Calculated properties

Pt3HfSe5Te3 (P3m1, no. 156) by HISS => density of states within about 0.4 eV of the Fermi energy 0.171 states/eV per atom
HfTa2WC4 (hafnium tantalum tungsten carbide) (R3m, no. 160), zirconium atom occupying a tantalum lattice site (ZrTa) (site 3 of 4), 25% Zr by AM05 => density of states within about 0.4 eV of the Fermi energy 0.303 states/eV per atom
NbSn3S8 (niobium tin sulfide), 2D slab by SOGGA => density of states within about 0.4 eV of the Fermi energy 0.219 states/eV per atom
Nb3SnS8 (niobium tin sulfide) (Cm, no. 8) by r2SCAN+D3(BJ) (remark: doubtful: the average over energy may be far from the value at the Fermi level itself, and can even change the other way) => density of states within about 0.4 eV of the Fermi energy 0.584 states/eV per atom
Sr-Ag-Ga compound Sr2AgGa (P21/m, no. 11), barium atom occupying a strontium lattice site (BaSr) (next to 4 Ag and 3 Ga), 1 in 16 by r2SCAN => density of states within about 0.4 eV of the Fermi energy 0.655 states/eV per atom
paramelaconite (Cu4O3), tungsten atom occupying a copper lattice site (WCu) (4-fold site), 1 in 16 by r2SCAN => density of states within about 0.4 eV of the Fermi energy 0.266 states/eV per atom, degree of spin polarisation around EF -51.43 %, total magnetic moment per cell 3.342 μ_B, maximum spin magnetic moment on a single atom 0.580 μ_B
Mg-Zn-Ga compound Mg6ZnGa (I4/mmm, no. 139) by r2SCAN-L (remark: doubtful) => density of states within about 0.4 eV of the Fermi energy 0.373 states/eV per atom
Zr2N2Te (P63/mmc, no. 194), arsenic atom occupying a tellurium lattice site (AsTe), 1 in 6 by HSE06 => density of states within about 0.4 eV of the Fermi energy 0.083 states/eV per atom
Si8C2Sn5Ge (Amm2, no. 38) by r2SCAN => density of states within about 0.4 eV of the Fermi energy 0.156 states/eV per atom
Hf-Pt-Ni-Zn compound HfPtNiZn (F-43m, no. 216), neutral zinc antisite on the platinum site (ZnPt), 32-atom cell by BEEF-vdW => density of states within about 0.4 eV of the Fermi energy 0.569 states/eV per atom
In3AlP4 (indium aluminum phosphide) (R-3m, no. 166) by HSE06 => density of states within about 0.4 eV of the Fermi energy 0.366 states/eV per atom
Nb3Ir (Pm-3n), Zn substituting for Ir, 1 in 8 by HSE06 => density of states within about 0.4 eV of the Fermi energy 0.537 states/eV per atom
Ta-Nb-Au compound Ta2Nb3Au (Cmmm, no. 65) by r2SCAN => density of states within about 0.4 eV of the Fermi energy 0.944 states/eV per atom, E_mix (ref. Nb5Au and Ta5Au, both Cmmm) 13.23 meV/atom
rhombohedral Sb (R-3m) by LDA (remark: doubtful: the k-mesh, or the interpolation on it, may be too coarse) => density of states within about 0.4 eV of the Fermi energy 0.196 states/eV per atom
Ti3CrC4 (R-3m), neutral C vacancy (next to 6 Ti), 32-atom cell by PBEsol => density of states within about 0.4 eV of the Fermi energy 0.414 states/eV per atom, degree of spin polarisation around EF 11.48 %, total magnetic moment per cell 0.835 μ_B, maximum spin magnetic moment on a single atom 0.677 μ_B
Ga2InNAs2 (Imm2, no. 44), silicon atom occupying a gallium lattice site (SiGa) (next to 4 As), 25% Si by OFR2 => density of states within about 0.4 eV of the Fermi energy 0.180 states/eV per atom
perovskite AlTi3C, zirconium atom occupying a titanium lattice site (ZrTi), 1 in 24 by r2SCAN => density of states within about 0.4 eV of the Fermi energy 0.640 states/eV per atom
YPdZnGe2 (yttrium palladium zinc germanide) (I-4m2, no. 119) by r2SCAN+D3(BJ) => density of states within about 0.4 eV of the Fermi energy 0.207 states/eV per atom
eta-carbide-type Cu3Ti3O, silver atom occupying a copper lattice site (AgCu) (6-fold site), 1 in 12 by rev-vdW-DF2+U => density of states within about 0.4 eV of the Fermi energy 0.808 states/eV per atom
Mo-Al compound Mo3Al8 (C2/m, no. 12) by HSE06 => density of states within about 0.4 eV of the Fermi energy 0.070 states/eV per atom
Sr2Zn3Ga5 (P-4m2), neutral Sr vacancy, 30-atom cell by PBEsol => density of states within about 0.4 eV of the Fermi energy 0.366 states/eV per atom
NbRhAs2 (niobium rhodium arsenide) (Pnma, no. 62) by r2SCAN+SOC => density of states within about 0.4 eV of the Fermi energy 0.454 states/eV per atom
Zr2Y4As5P (Cm, no. 8) by r2SCAN => density of states within about 0.4 eV of the Fermi energy 0.284 states/eV per atom
tetragonal pentatantalum trisilicide by SCAN => density of states within about 0.4 eV of the Fermi energy 0.353 states/eV per atom